We ran r²SCAN+U on LiCo4AlO8 (F-43m) and found that its total magnetic moment per atom is 0.00 μB/atom.

We ran HSE06+D3 on CuNb2HSe2S2 (Pmma) and found that its total magnetic moment per atom is 0.00 μB/atom.

When In2Se3 (indium(III) selenide) (R-3m) is calculated with HSE06+D3, the total magnetic moment per atom is 0.00 μB/atom.

We ran r²SCANh on IrTaO4 (I41md) and found that its total magnetic moment per atom is 0.00 μB/atom.

We ran DFT (r2SCAN) on SrCu4As3 (P4/mmm) and found that its total magnetic moment per atom is 0.00 μB/atom.

We ran DFT (r2SCAN) on MgRh3Zn2 (P-3m1) and found that its total magnetic moment per atom is 0.00 μB/atom.

We ran DFT (r2SCAN) on MgZn7Pd2O10 (P-4m2) and found that its total magnetic moment per atom is 0.00 μB/atom.

When MnCu5AgBe3 (P4mm) is calculated with DFT (r2SCAN) (remark: the magnetic order is undecided), the total magnetic moment per atom is 0.00 μB/atom.

When Y4SbTe3 (Pm-3m) is calculated with DFT (r2SCAN), the total magnetic moment per atom is 0.00 μB/atom.

When AgPbZrVO6 (R3m) is calculated with DFT (r2SCAN), the total magnetic moment per atom is 0.00 μB/atom.

When Ga4Si (I4/m) is calculated with DFT (PBEsol), the total magnetic moment per atom is 0.00 μB/atom.

We ran DFT (r2SCAN) on CuGe (Cmcm) and found that its total magnetic moment per atom is 0.00 μB/atom.

We ran DFT (r2SCAN) on Ti8C6N (Fm-3m) and found that its total magnetic moment per atom is 0.00 μB/atom.

When PaOs3B (P-6m2) is calculated with r²SCAN+rVV10, the total magnetic moment per atom is 0.00 μB/atom.

When Li16Cu32GaGe3Si12 (Im-3m) is calculated with DFT (r2SCAN), the total magnetic moment per atom is 0.00 μB/atom.

When HfPd2 (P6222) is calculated with DFT (r2SCAN), the total magnetic moment per atom is 0.00 μB/atom.

We ran DFT (r2SCAN) on Os4Ga2Al2Ge3 (P-4c2) and found that its total magnetic moment per atom is 0.00 μB/atom.

When MgGeSb2 (I-42d) is calculated with r²SCAN+rVV10, the total magnetic moment per atom is 0.00 μB/atom.

We ran DFT (r2SCAN) on SbBr3 (antimony tribromide) (R-3c) and found that its total magnetic moment per atom is 0.00 μB/atom.

When Nb2V4O9 (Pbcn) is calculated with r²SCAN+U, the total magnetic moment per atom is 0.00 μB/atom.

When YAlSi (Cmcm) is calculated with DFT (r2SCAN), the total magnetic moment per atom is 0.00 μB/atom.

When Zr2Os3Sb2 (R3m) is calculated with DFT (r2SCAN), the total magnetic moment per atom is 0.00 μB/atom.

When ThSnNSeI (Pmmn) is calculated with hybrid DFT (HSE06), the total magnetic moment per atom is 0.00 μB/atom.

We ran DFT (r2SCAN) on LiTaNb2HO3 (P4/mmm) and found that its total magnetic moment per atom is 0.00 μB/atom.